{"compound": "cubic MnNb", "space_group": "Pm-3m, #221", "method": "RPA@r2SCAN", "formation enthalpy [eV/atom]": -0.1}
{"compound": "rhombohedral Ti2CSn", "space_group": "R-3m, #166", "method": "r2SCAN+SOC", "V/N [A^3/atom]": 15}
{"compound": "tetragonal K2InH5", "space_group": "P4/mmm, #123", "method": "HSE06", "mass per unit volume [g/cm³]": 2.277, "average nearest-neighbor distance ⟨dNN⟩ [Å]": 2.179, "a-axis lattice constant [Å]": 6.067, "lattice constant c [Å]": 3.924, "average nearest-neighbor distance at the 6-coordinate In site [Å]": 1.939}
{"compound": "tetragonal Mg3Pd2Cu", "space_group": "P4/mmm, #123", "method": "HSE06", "N(E) within ~0.2 eV of EF [states/eV per atom]": 0.304}
{"compound": "rhombohedral Pb7S5Se2", "space_group": "R3m, #160", "method": "PET-OMAD-S (machine-learned potential)", "V/N [A^3/atom]": 27}
{"compound": "trigonal W4Nb2C3Si3", "space_group": "P3m1, #156", "method": "HSE06", "formation enthalpy [eV/atom]": -0.1}
{"compound": "tetragonal TaRh2Ga", "space_group": "P4/mmm, #123", "method": "PET-MAD-S 1.6 (machine-learned potential)", "C44 [GPa]": 103.2, "polycrystalline Poisson's ratio ν (Hill average)": 0.306, "polycrystalline longitudinal sound velocity [km/s]": 5.027, "transverse sound velocity vt of the polycrystalline aggregate [km/s]": 2.660, "Debye temperature ΘD from the average sound velocity [K]": 362.3}
{"compound": "trigonal B3As2Sb", "space_group": "P3m1, #156", "system": "-2.25% equibiaxial strain in (10-10)", "method": "LDA", "calculated band gap [eV]": 0.4}